DFT results

Calculations on VSn4Se10 (P-3m1) with PBEsol+DMFT yield a largest paramagnetic-state d-shell local moment at long times of 1.615 Bohr magnetons, a largest equal-time local magnetic moment of any d shell of 2.233 Bohr magnetons and a quasi-particle mass in units of the bare band mass of 2.781.